{"compound": "gaseous HF", "system": "name: hydrogen fluoride", "method": "G0W0@ωB97X-D3(BJ)//ωB97X-D3(BJ)", "binding energy of occupied level 1, counted from the highest, with levels of like energy grouped [eV]": 16.0, "binding energy of occupied level 2, counted from the highest, with levels of like energy grouped [eV]": 19.9}
{"compound": "gaseous Te(NMe2)", "system": "name: (dimethylamido)tellurium", "method": "G0W0@ωB97X-D3(BJ)//ωB97X-D3(BJ)", "remark": "not checked against measurements", "binding energy of occupied level 1, counted from the highest, with levels of like energy grouped [eV]": 7.7, "binding energy of occupied level 2, counted from the highest, with levels of like energy grouped [eV]": 7.8, "binding energy of occupied level 3, counted from the highest, with levels of like energy grouped [eV]": 8.0, "binding energy of occupied level 4, counted from the highest, with levels of like energy grouped [eV]": 9.2, "binding energy of occupied level 5, counted from the highest, with levels of like energy grouped [eV]": 10.4, "binding energy of occupied level 6, counted from the highest, with levels of like energy grouped [eV]": 12.1}
{"compound": "gaseous SnMe3(NMe2)", "system": "name: (dimethylamido)trimethyltin", "method": "G0W0@ωB97X-D3(BJ)//ωB97X-D3(BJ)", "binding energy of occupied level 1, counted from the highest, with levels of like energy grouped [eV]": 8.0}
{"compound": "gaseous P(NMe2)3", "system": "name: tris(dimethylamino)phosphine", "method": "G0W0@ωB97X-D3(BJ)//ωB97X-D3(BJ)", "binding energy of occupied level 1, counted from the highest, with levels of like energy grouped [eV]": 7.8, "binding energy of occupied level 2, counted from the highest, with levels of like energy grouped [eV]": 8.1, "binding energy of occupied level 3, counted from the highest, with levels of like energy grouped [eV]": 9.2, "binding energy of occupied level 4, counted from the highest, with levels of like energy grouped [eV]": 10.2, "binding energy of occupied level 5, counted from the highest, with levels of like energy grouped [eV]": 12.2, "binding energy of occupied level 6, counted from the highest, with levels of like energy grouped [eV]": 12.7}